{"formula": "a-InGaZnO4 (low density, 4.75 g/cc)", "case": "O atom (bonded to 2 In and 1 Ga; 3.08 Å from the defect) at an O vacancy holding one H (charge -1; as H on metal; the missing O was bonded to 2 In and 1 Ga; nearest metals Ga at 1.8 Å, In at 2.2 Å, Zn at 2.7 Å, Ga at 3.0 Å and In at 3.2 Å)", "xc": "LAK on r²SCAN geometries", "remark": "such values missed their lab check; a learned potential made the glass; it may ionize in a larger cell; metals trap two of the electrons, and in HSE06 such forms are almost never as stable as charge +1", "¹⁷O quadrupole coupling constant (C_Q) [MHz]": 4.82}